Calculated properties

formula, symmetry, case, functional, work function [eV], experiment
AuInSn₂, -, "film with its surfaces parallel to the (110) planes, about 7 Å thick (on the ordered crystal's own axes)", WC, 4.06, -
ZrTi₂N₃, No. 164, "(10-10) surface, 8.0 Å film", DFT-PBEsol, 4.04, -
Ta₂Nb₃N₅, No. 5, "(100) surface, 10.3 Å film", TPSS, 3.10, -
SrSi2, P4332, "(001) surface, 4.9 Å film", DFT (r2SCAN), 3.31, -
TaNbAsP, No. 44, "(100) surface, 5.0 Å film", DFT-PBE, 4.64, -
MgNiO₂, No. 166, "(11-20) surface, 7.4 Å film", DFT-PBEsol, 3.91, -
CaGaAl₂As, No. 156, "(11-20) surface, 6.3 Å film", DFT-PBE, 3.96, -
Hf5TiC6, C2/m, "(100) surface, 14.5 Å film", DFT-PBEsol, 3.64, -
ZrTiSi₂, No. 11, "(010) surface, 3.7 Å film", DFT (LDA), 4.26, -
ZrCo₆Ge₆, No. 191, "(10-11) surface, 11.5 Å film", DFT-PBE, 4.77, -
alpha-Fe, -, "(001) surface, 4.2 Å film", DFT-PBEsol, 3.85, "work function 4.68 eV (bcc, single crystal, (001) face)"
In, -, "film with its surfaces parallel to the (111) planes, about 9 Å thick, with Ag for the outermost In", DFT-PBEsol, 4.14, -
AgIn, -, "film with its surfaces parallel to the (100) planes, about 7 Å thick (on the ordered crystal's own axes)", PW91, 4.21, -
rocksalt YSb, No. 225, "(110) surface, 8.7 Å film", optB88-vdW, 3.85, -
Pt₂GeSi, No. 31, "(100) surface, 5.5 Å film", DFT-PBE, 4.74, -
HfTi₄N₅, No. 87, "(001) surface, 8.7 Å film", DFT-PBE, 2.65, -